DFT results

The reaction O-H* + Hf(NEtMe)4 → O-Hf(NEtMe)3* + HNEtMe (Hf(NEtMe)4 = tetrakis(ethylmethylamido)hafnium) at a full inhibitor layer of (dimethylamino)trimethylsilane (bound by SiMe3(NMe2) + H* → SiC3H9* + C2H7N; 2.5 per nm²) on a-HfO₂ with a surface OH coverage of 6.7 per nm² (1.19 nm² supercell, gas pressure 10 Pa) was studied in transition-state theory on HSE06-D3(BJ)//r2SCAN+rVV10 (remark: not checked against measurements; a surface atom is drawn up, over an unknown barrier; from a constrained structure, not a true saddle; one patch of a glass that a learned potential made; other bonds change too; the top may be a constrained point on the way into the layer; with estimated vibrations), where its lg(r_net / s⁻¹) per site, competing pathways excluded, T = 150 °C equals -14.6, its lg(r_net / s⁻¹) per site, competing pathways excluded, T = 250 °C equals -13.2 and its lg(r_net / s⁻¹) per site, competing pathways excluded, T = 350 °C equals -12.2.
Within HSE06 on r2SCAN+rVV10 geometries, polar orthorhombic (Pca21) ZrO2 with Sc on 6.25% of the cation sites and compensating vacancies on 1.56% of the O sites (clamped to the polar phase's (001) plane at 0% biaxial strain, in its own lowest orientation, one quasi-random Zr30Sc2O63 cell) (remark: not checked against measurements) is found to have a highest occupied energy level vs. that of the ferroelectric Pca2_1 film, aligned on the anions of 0.00 eV and a lowest unoccupied level relative to that of the polar Pca21 film, aligned at the anions of 0.00 eV.
Within PBEsol + Boltzmann transport, Nb₂SnC MAX phase (remark: the same calculation in r2SCAN missed its lab check) is found to have an electrical resistivity due to phonon scattering at 673 K, current along a of 30.5 μΩ·cm, a c-axis phonon-limited resistivity at 673 K of 64.9 μΩ·cm and an average electrical resistivity over crystal directions at 673 K, phonon scattering only of 37.1 μΩ·cm.
Within DFT (PBEsol), H on O's site in a stack of amorphous SiO2 between Mo(110) electrodes with 1.8 more O per nm² (1.1 Å from the electrode's outer plane at interface 1, at a site bonded to 2 Mo + 1 Si, 8.9×10¹³ per cm²) (remark: one site in one model; the defect moves or rebonds away from this site) is found to have a change in the electrode's Bader electron count caused by the defect of 0.01 and a Bader charge of the H atom of -0.41 e.
the reaction Mn(OH)(CO)₃(g) → Mn(CO)₃(g) + OH(g) was studied in B2GP-PLYP-D3(BJ)//ωB97X-D3(BJ) (remark: not checked against measurements; the double hybrid and the other functionals disagree; spin-contaminated), where its energy required to break the bond at T = 0 K equals 5.18 eV.
a free-standing (112) film of 6 cation layers cut from anatase (I41/amd) TiO2 (with 1 × (3 O replaced by 2 N) on each face per 29 Å² cell) was studied in HSE06 on r2SCAN+rVV10 geometries (remark: this method missed its lab check; the k-mesh can miss a band edge), where its bulk-referenced ionization potential (average of the two surfaces) equals 7.79 eV.
the reaction RhCl(CO)2* → RhCl(CO)* + CO* on Rh(111) precovered with 3.0 Cl per nm² (1.01 nm² cell) was studied in rev-vdW-DF2, where its Rh–C distance in the transition state, breaking bond equals 2.25 Å, its ν‡ (magnitude of the imaginary frequency, fixed slab) equals 68 cm-1, its transition-state net Bader charge of the adsorbate equals -0.56 e and its ΔZPE‡ (forward) equals -0.03 eV.
Within harmonic transition-state theory on optB88-vdW//rev-vdW-DF2, Ru(CH₂CHCHCH₂)(CO)₃* → Ru(CO)₃* + CH₂CHCHCH₂* on Ru(0001) (remark: the same calculation in rev-vdW-DF2 missed its lab check on barriers) is found to have a log10 of the forward rate coefficient in s⁻¹ at 200 °C of 10.3, a log10 of the forward rate coefficient in s⁻¹ at 300 °C of 10.8, a log10 of the forward rate coefficient in s⁻¹ at 400 °C of 11.2, a log₁₀(k_−1/s⁻¹), reverse step, per site with θ = 1 for each reacting adsorbate, T = 300 °C of 9.8 and a log10 of the reactive uptake coefficient per gas-surface collision at T = 300 °C of 0.0.
the elementary step SiI₃N(C(CH₃)(NCH₃))(CH₃)* → SiI₃* + Me-amd* on NiSi(111) with mixed Ni/Si termination (Me-amd: N,N'-dimethylacetamidinate) was studied in r2SCAN+rVV10//rev-vdW-DF2 (remark: the same calculation in rev-vdW-DF2 missed its lab check; a lower path, on which other bonds change too, may exist; only an estimate, as no saddle converged), where its TS energy vs. gas-phase reactant equals -0.54 eV.
A substitutional O impurity at the C site neighboring a substitutional O impurity at the C site in 4H-SiC [P6₃mc] (4H polytype, charge +2, C1 symmetry, atom: the defect's O with the shorter distance to its nearest Si, with 3 Si as neighbours) was studied in r2SCAN meta-GGA, where its single-atom spring constant k_max along the stiffest direction with all other atoms clamped equals 20.2 eV/Å², its on-site force constant along the intermediate principal axis (all other atoms fixed) equals 16.8 eV/Å² and its on-site force constant along the softest direction (all other atoms fixed) equals 6.97 eV/Å².
Within HSE06 hybrid DFT, N on a lattice site neighboring Pt on a lattice site in diamond cubic Si [Fd3̄m] (charge 0, spin 1/2, about C1 symmetry, nucleus: Si with 4 Si at 2.35 to 2.37 Å, 5.96 Å from the atom with the most spin) (remark: this charge is never the stable one) is found to have a spin density integrated over the atom's Voronoi cell of 0.025 electrons, a s-orbital spin population in the atom's PAW sphere of 0.003 electrons, a p contribution to the site's PAW-sphere spin magnetisation of 0.010 electrons and a d contribution to the site's PAW-sphere spin magnetisation of 0.001 electrons.
Within ωB97M-V//r2SCAN+rVV10, the reaction MoOF4 → MoOF3* + F* on a-Ta₂O₅ with a surface OH coverage of 4.7 per nm² (1.27 nm² periodic slab model) (remark: not checked against measurements; one patch of a glass that a learned potential made; the slab has a lower form) is found to have a reaction energy before product desorption, relative to the separated reactants of -1.30 eV.